Within DFT (LDA), orthorhombic ordered In<sub>0.75</sub>Ga<sub>0.25</sub>As<sub>0.5</sub>Sb<sub>0.5</sub> [Fmm2] ((001)-plane biaxial strain: +1.5%) is found to have a strain energy per atom of 3.019 meV/atom and a direction-averaged in-plane stress σ<sub>ip</sub> (positive for tension) of 1.071 GPa.
hexagonal BaZrAs<sub>2</sub> [P6<sub>3</sub>/mmc] ((10-10)-plane biaxial strain: +1%) was studied in hybrid DFT (HSE06), where its N(E) within ~0.2 eV of E<sub>F</sub> equals 0.100 states/eV per atom.
orthorhombic BiF<sub>3</sub> [Cmcm] was studied in G0W0+BSE, where its R(589 nm) equals 10.02 % and its refractive index n (λ = 589 nm) equals 1.926. Experiment gives BiF3 (phase not stated) a refractive index of 1.74 (at 589 nm).
Within DFT (r2SCAN), monoclinic Ti<sub>5</sub>Co<sub>2</sub> [C2/c] is found to have an atomic volume of 15.3 Å³/atom.